{"formula": "Ba₄SnP", "sg": "P4/mmm", "xc": "PBEsol", "bulk modulus [GPa]": 26}
{"formula": "LuAuSi", "sg": "P6₃/mmc", "xc": "PBEsol", "bulk modulus [GPa]": 113}
{"formula": "VIr₂Rh", "sg": "P4/mmm", "xc": "PET-OMAD-S (machine-learned potential)", "bulk modulus [GPa]": 300}
{"formula": "NaZnSb (sodium zinc antimonide)", "sg": "F-43m", "xc": "MACE-MPA-0 (machine-learned potential)", "bulk modulus [GPa]": 32}
{"formula": "ScAg₅Si", "sg": "P4/mmm", "xc": "PBEsol", "bulk modulus [GPa]": 102}
{"formula": "TaNbTi2C3", "sg": "R3m", "xc": "PET-MAD-S 1.6 (machine-learned potential)", "remark": "doubtful: the cell is unstable against strain in DFT", "bulk modulus [GPa]": 194}
{"formula": "TaRhNi", "sg": "P63/mmc", "xc": "HSE06", "bulk modulus [GPa]": 266}
{"formula": "Ta4CuNi2", "sg": "Cmmm", "xc": "HSE06", "bulk modulus [GPa]": 213}